First-principles data

At the r2SCAN level, wurtzite-structure GaN with 8.33% of its cation sites occupied by La ((0001) film, equibiaxial strain 0%, one SQS realization (Ga44La4N48), single polarization domain) (remark: the same calculation in r2SCAN+rVV10 missed its lab check) shows a piezoelectric constant d33,f of a clamped film (along its normal) of 2.57 pm/V.
At the transition-state theory with Eckart tunneling on PBE0-D3(BJ)//ωB97X-D3(BJ) level, the gas-phase protolysis Ir(C2H4)2Cp + N2H4 → Ir(NH2NH)(C2H4)2 + CpH (remark: the same calculation in ωB97M-V missed its lab check on rates) shows a log10 of the rate constant in cm³ molecule⁻¹ s⁻¹ (100 °C, high-pressure limit) of -34.3, a log10 of the rate constant in cm³ molecule⁻¹ s⁻¹ (200 °C, high-pressure limit) of -30.2, a log10 of the rate constant in cm³ molecule⁻¹ s⁻¹ (300 °C, high-pressure limit) of -27.5 and a log10 of the rate constant in cm³ molecule⁻¹ s⁻¹ (400 °C, high-pressure limit) of -25.6.
According to transition-state theory on r2SCAN+rVV10, the reaction GeH2* → GeH* + H* (decomposition of an adsorbed fragment; the group's H moves to a surface Si atom that is two bonds from its site) bridging the two atoms of one dimer (Si and Si) on clean Si(001)-(2×1) apart from the reaction site (A = 2.36 nm² per surface cell) (remark: this method missed its lab check on barriers; the path was followed in a higher electronic state) has a log10 of the rate constant of crossing the barrier in s⁻¹ (400 °C) of 7.5, a log10 of the rate constant of crossing the barrier in s⁻¹ (600 °C) of 8.8, a log10 of the rate constant of crossing the barrier in s⁻¹ (800 °C) of 9.6 and a log10 of the rate constant of crossing the barrier in s⁻¹ (1000 °C) of 10.1.
According to r2SCAN+rVV10//rev-vdW-DF2, the reaction CH3CH(CH3)CH2CH(CH3)CH3* → CH3CH(CH3)CH2C(CH3)CH3* + H* on Ru(0001) (remark: not checked against measurements) has a reaction energy (each species adsorbed separately) of -0.08 eV.